Computed values

Task: estimate the LDA on r2SCAN+rVV10 geometries result for bulk monoclinic (P21/c) HfO2 (clamped to the polar phase's lattice in its (001) plane, twofold axis a along the polar phase's long axis) (remark: not checked against measurements).
Answer: energy relative to the polar phase at that lattice -45 meV per formula unit

Q: What does r2SCAN+rVV10 give for bulk tetragonal (P42/nmc) ZrO2 (clamped to the polar phase's lattice in its (100) plane, pseudocubic indices, fourfold axis in the plane along the polar phase's long axis) (remark: not checked against measurements)?
A: The energy relative to the polar phase at that lattice is 33 meV per formula unit.